Calculated properties

Compound; Space group; Case; Method; Remark; Result
Mo(CH2CHCHCH2) adsorbed on O-precovered Mo(110) with 8.0 O atoms per nm²; -; surface cell area 1.12 nm²; optB88-vdW//rev-vdW-DF2; the same calculation in rev-vdW-DF2 missed its lab check on clean surfaces; formation energy w.r.t. Mo(s) + CH4(g) + H2(g) 4.35 eV
gallium zinc oxide (amorphous, 2 Ga per 1 Zn); -; "Ga atom (bonded to 4 O; 3.74 Å from the defect) at an O vacancy with one H 4.1 Å away (charge -1; as H on metal; the missing O was bonded to 2 Ga and 1 Zn; the metals nearest to the vacant site are Zn at 1.3 Å, Ga at 1.4 Å, Ga at 2.5 Å, Ga at 3.3 Å and Ga at 3.7 Å)"; LAK on r2SCAN geometries; "such values missed their lab check; a learned potential made the glass; metals trap two of the electrons; includes a lasting rearrangement of the glass"; ⁷¹Ga quadrupolar coupling constant C_Q 16.1 MHz
bare Ir(111); -; ordered monolayer of the sulfonic acid C6H6O3S (R-SO3H → RSO3* + ½ H2, R = phenyl), 5.24 molecules per nm², 2 per cell; rev-vdW-DF2; "not checked against measurements; a thicker slab probably binds a little more strongly"; "grafting energy per molecule from the vapour onto the ungrafted surface (favourable when negative) -1.21 eV; area-normalised energy of reaction between the uncoated substrate and the vapour (negative when exothermic) -6.3 eV/nm²"
reaction Mo(HN(CH3)2)(N(CH3)2)3N* → Mo(N(CH3)2)3N* + HN(CH3)2* on Mo/N-terminated β-Mo2N(001); -; -; r2SCAN+rVV10//rev-vdW-DF2; this method puts whole depositions too far uphill; ΔE of reaction with adsorbates at infinite separation -1.40 eV
Ru; P63/mmc, hexagonal; defect pair of titanium and off-center fluorine, each replacing one ruthenium atom,, separated by 3.44 Å, their lattice sites by 3.79 Å, 2 host atoms adjacent to both, 3 Ru around F, 96-site supercell; PBEsol on rescaled r2SCAN geometries; "the same calculation in r2SCAN missed its lab check on indium's pairs in Cu and Ag; may include binding to the vacancy beside F; the interaction reaches far, so further shells and periodic images may matter"; pair binding energy (positive when binding is favorable) -0.052 eV
wurtzite OZn; P63mc, hexagonal; silver–silicon defect pair (Ag_Zn–Si_Zn), lowest formation energy configuration for each q; HSE; not checked against measurements; "(+2/+1) charge transition level above the VBM at -1.5% hydrostatic volume change 0.421 eV; (+2/+1) charge transition level above the VBM at +1.5% hydrostatic volume change 0.447 eV; CTL (+2/+1) referenced to the valence band edge, -2% in-plane biaxial strain on (001) 0.258 eV; CTL (+2/+1) referenced to the valence band edge, +2% in-plane biaxial strain on (001) 0.594 eV; defect level E(+2/+1) − Ev in the most stable orientation, uniaxially stressed along [100] to -1% strain 0.406 eV; defect level E(+2/+1) − Ev in the most stable orientation, uniaxially stressed along [100] to +1% strain 0.442 eV"
amorphous Al2O3 sandwiched between Mo(110) electrodes with 6.2 additional O atoms/nm²; -; "Mo atom (bonded to 2 O at 2.02 to 2.19 Å and 7 Mo at 2.55 to 3.16 Å; bonded to the added O; in the electrode's outer plane) at interstitial O (1.1 Å outside the electrode's outer plane) in a stack"; LAK ΔSCF on r2SCAN geometries; "atoms' shifts narrowly missed their lab check; one small model of the interface; the stack has a lower, rebuilt form"; XPS binding-energy shift of Mo 3d from the same atom's defect-free value 0.16 eV
GeSe in non-crystalline form; -; reaction Ge-Se + NH3 → Ge-NH2 + H-Se of one molecule with one Ge-Se bond, at a typical Ge–Se–Ge linkage of 98°, breaking bond 2.4 Å, target Ge bonded to 4 Se, leaving Se to 2 Ge; rev-vdW-DF2 on r2SCAN+rVV10 geometries; "the same calculation in r2SCAN+rVV10 missed its lab check on reaction energies; a learned potential made the glass"; energy change on reaction, starting from the free gas and the gas-free glass (negative when favoured) 1.32 eV
indium gallium oxide (amorphous, 1 In per 2 Ga); -; "In atom (bonded to 6 O; to 5 O without the defect; 2.61 Å from the defect) at interstitial H (charge +1; as a hydroxyl; nearest metals Ga at 2.5 Å, In at 2.6 Å, Ga at 2.7 Å, Ga at 2.8 Å and In at 3.2 Å)"; r²SCAN; "not checked against measurements; a learned potential made the glass; without the cell's charged background, about 0.2 eV higher per unit of positive charge; with the core hole its sign may differ"; "initial-state ΔBE(In 1s) vs. the In mean in the defect-free film 0.66 eV; initial-state In 1s core-level binding energy shift relative to the same atom in the defect-free structure 0.26 eV"
clean c-TaN(100) with a distorted structure; -; "C atom (bonded to 3 H and C; one of 4 alike) of intact adsorbed Zr(NEtMe)4, surface coverage 0.65 nm⁻²"; r2SCAN ΔSCF on r2SCAN+rVV10 geometries; "not checked against measurements; the thin slab distorts; the surface is metastable, as it has a lower form; the slab is probably too thin, so it may be 0.4 eV off; the hole is probably overscreened in this small cell; a charge-transfer final state, so the main line may lie higher"; "core-level C 1s binding-energy shift (relative to C bonded to 3 H and C in gaseous Zr(NEtMe)4, after adding the adsorbate-free surface's work function) -0.32 eV; final-state (screening) part of the C 1s shift (relative to C bonded to 3 H and C in gaseous Zr(NEtMe)4, after adding the adsorbate-free surface's work function) -1.25 eV"
aqueous equilibrium [Cu(C2H4NO2)2(H2O)2] + C2H4NO2⁻ ⇌ [Cu(C2H4NO2)3]⁻ + 2 H2O; -; ligand, in any protonation state: glycinate; PBE0-D3(BJ)/SMD//B3LYP-D4 with 12 explicit outer waters; "the same calculation in ωB97M-V/SMD missed its lab check; the method's mean absolute error on like measurements is 3.3 log units"; log K for binding at 25 °C 1.7
polar orthorhombic (Pca21) HfO2 with Gd on 6.25% of the cation sites and compensating vacancies on 1.56% of the O sites; -; (111) film at +2% biaxial strain, one quasi-random Hf30Gd2O63 cell, uniform polarization reversal with the polar and spacer layers swapping roles; HSE06 on r2SCAN+rVV10 geometries; "not checked against measurements; may be too low, as this method's own top may lie elsewhere; another path to the same state is lower"; ΔEsw (switching barrier) 38.4 meV per formula unit
amorphous In-Ga oxide (In:Ga = 1:1); -; "O atom (bonded to 3 In and 1 Ga; 3.94 Å from the defect) at interstitial H (charge +1; as a hydroxyl; nearest metals Ga at 2.3 Å, Ga at 2.5 Å, In at 2.7 Å, In at 2.8 Å and Ga at 3.3 Å)"; LAK on r2SCAN geometries; "such values missed their lab check; a learned potential made the glass; includes a lasting rearrangement of the glass"; oxygen-17 quadrupolar coupling C_Q 1.17 MHz
adsorbed SiH3SiH2 on Si-terminated CoSi2(111) carrying 5.4 pre-adsorbed Co per nm²; -; surface cell area 1.12 nm²; RPBE//rev-vdW-DF2; the same calculation in rev-vdW-DF2 missed its lab check on clean surfaces; formation energy w.r.t. SiH4(g) + H2(g) -2.06 eV
an As vacancy near the interface of pseudomorphic In0.5Al0.5As on In0.5Ga0.5As(001); -; 5.1 Å into the In0.5Al0.5As from interface 1, at a site bonded to 2 Al + 2 In; r²SCAN; "one site in one model; the same calculation in HSE06 missed its lab check"; spacing of the (q/q−1) and (q+1/q) charge transition levels, U_eff = ε(q/q−1) − ε(q+1/q), at q = 0 -0.11 eV
Si(110), with one H on each top Si atom; -; "O atom (in HO4Ru; bonded to Ru, and to Si of the surface; O-Ru 1.99 Å, O-surface Si 1.63 Å) of reacted RuO4 (split into HO3Ru (with H from the slab, on Si) and O (on Si)), coverage 0.80 per nm²"; PBEsol ΔSCF on r2SCAN+rVV10 geometries; "its lab check passed, but had no case like this; other products may be lower"; O 1s core-level binding energy (CLBE, from the surface's pre-adsorption vacuum level, aligned to one measured peak) 533.94 eV
Ta; Im-3m, cubic; interstitial iron diffusion; optB86b-vdW on r2SCAN geometries; not checked against measurements; transition-state solution energy of Fe, highest saddle, vs. elemental bulk Fe 2.85 eV
bare monoclinic ZrO2(-111); -; Si atom (bonded to 2 H and I, and to O of the surface) of intact adsorbed SiH2I2, coverage 0.75 per nm²; r2SCAN ΔSCF on r2SCAN+rVV10 geometries; "its lab check passed, but had no case like this; partly dissociated, with a bond stretched by over 18%; at best metastable, as a reacted form is lower"; Si 2p3/2 core-level binding energy (CLBE, from the surface's pre-adsorption vacuum level, aligned to one measured peak) 106.74 eV
bixbyite O3Sc2; -; helium interstitial defect, at the lowest point of the migration energy curve; HSE; not checked against measurements; defect relaxation volume for q = 0 2.7 Å³
amorphous InGaZnO4 generated with a cooling rate of 270 K/ps; -; "O atom (bonded to 3 In and 1 Zn; 2.63 Å from the defect) at an O vacancy with one H 3.0 Å away (charge -1; as H on metal; the missing O was bonded to 1 In, 1 Ga and 1 Zn; the metals nearest to the vacant site are Zn at 1.6 Å, In at 2.0 Å, Ga at 2.5 Å, Zn at 3.1 Å and Zn at 3.5 Å)"; r²SCAN; "such values missed their lab check; a learned potential made the glass; it may ionize in a larger cell; metals trap two of the electrons, and in HSE06 such forms are almost never as stable as charge +1; includes a lasting rearrangement of the glass"; "oxygen-17 quadrupolar coupling C_Q 2.32 MHz; EFG tensor asymmetry 0.73"
β-Si3N4(0001) with surface densities of 6.0 nm⁻² for OH and 6.0 nm⁻² for NH; -; band of the antisymmetric deformation of CH3 bonded to Si (6 modes per cell) at the reacting site after the step O-H* + SiMe3(NMe2) → O-SiMe3* + HNMe2, cell area 1.5 nm²; GGA-PBEsol; "not checked against measurements; the product may have lower forms"; surface-normal component of the infrared intensity per cell 14 km/mol
gas-phase dissociative electron attachment e⁻ + BMe2(SiMe3) → BMe2 + SiMe3⁻; -; -; CCSD(T)//ωB97X-D3(BJ); not checked against measurements; 0 K thermochemical limit for the reaction 2.74 eV
gaseous RuH(CH3O)Cl2(CO)2; -; -; PBE0-D3(BJ)//ωB97X-D3(BJ); -; E(triplet) − E(singlet) 23.4 kJ mol⁻¹
PTa; I41md, tetragonal; freestanding 2.85-nm-thick (001)-oriented thin film, asymmetric slab of 20 atomic layers, Ta-terminated top surface; PBEsol on rescaled r2SCAN geometries; functionals differ widely on its moments; largest atomic moment, m_max 0.00 μ_B
HfSiO4; I41/amd; B on Si's site next to a vacancy of O, charge 0, Cs symmetry, local vibrational mode: the highest of 2; RPBE at r2SCAN's lattice; its lab check passed, but had no case like this; harmonic frequency ω 1214 cm^-1
TiSi2O6 in non-crystalline form; -; one triplet O2 molecule, lowest-energy site in one cell, centered 3.09 Å from the nearest atom of the pristine glass, shortest O–O contact 3.04 Å; r2SCAN+rVV10; "not checked against measurements; a learned potential made the glass; the search can miss sites where the gas takes an electron or reacts"; "incorporation energy relative to the isolated gas species (negative if bound) -0.32 eV; ZPE correction to the solution energy 0.02 eV"
GaAlSb2; P-4m2; Ba on Ga's site, an ordered alloy; DD-RSH-CAM; "spin-orbit coupling matters here, and is left out; may be too deep; this method missed its lab check"; "(0/−1) CTL above the VBM 0.37 eV; (0/−1) CTL below the CBM 0.79 eV"
Ge(111), with one H on each top Ge atom; -; etch step (*Ge)SiH(OH)2 + HF(g) → *GeH + SiHF(OH)2(g) (HF breaking the last Si-Ge back bond), 1.25 nm² cell; transition-state theory on HSE06-D3(BJ)//r2SCAN+rVV10 with a CCSD(T) cluster correction; r2SCAN+rVV10 missed its lab check on barriers; "log₁₀[r(1 Torr, 25 °C)/s⁻¹] for reaction from the gas phase (r per free site) -19.4; log₁₀[r(1 Torr, 250 °C)/s⁻¹] for reaction from the gas phase (r per free site) -10.0; log₁₀[r(1 Torr, 600 °C)/s⁻¹] for reaction from the gas phase (r per free site) -4.9; log10 of the elementary-step rate constant in s⁻¹ from the adsorbed state at T = 25 °C -15.0; log10 of the elementary-step rate constant in s⁻¹ from the adsorbed state at T = 250 °C -3.1; log10 of the elementary-step rate constant in s⁻¹ from the adsorbed state at T = 600 °C 3.2"
H2O* + Cl* → HCl* + OH* step on the (101) facet of θ-phase CuAl2 with Al/Cu termination; -; -; rev-vdW-DF2; -; "O–H distance in the transition state, breaking bond 1.56 Å; TS H···Cl distance (bond formation) 1.36 Å; magnitude of the TS imaginary frequency with the slab atoms held fixed 25 cm^-1; q_Bader(ads) at the TS -0.87 e; zero-point energy contribution to the forward activation barrier -0.09 eV"
Cl/Rh(100) with 20.9 Cl atoms nm⁻² adsorbed on the originally clean surface; -; reaction HCl(g) → Cl(surface) + 1/2 H2(g), 1.15 nm² surface cell; r2SCAN+rVV10; "this method missed its lab check; a rebuilt layer, which a real surface needn't reach; its electronic state is in doubt; r2SCAN+rVV10's magnetism here may be an artefact"; mean ΔE_rxn from zero up to this coverage -0.44 eV
zinc-blende GaAs; F-43m; Ga on As's site next to a vacancy of As, net spin 1 μB at charge 0 and 0 μB at charge -1, in a metastable form at charge -1; r²SCAN; such values missed their lab check; "luminescence band width at 0 K for capture of an electron by the defect with charge 0 0.12 eV; emission FWHM at 0 K for hole capture in charge state -1 0.10 eV"
N on O's site with added H near the interface of amorphous SiO2 on amorphous InGaZnO4 (model 2); -; 6.4 Å into the amorphous InGaZnO4 from interface 1; HSE; "one site in one model; a metastable level; the glass itself may hold the carrier; this method missed its lab check"; ε(+2/+1) − E_VBM, a-InGaZnO4 0.66 eV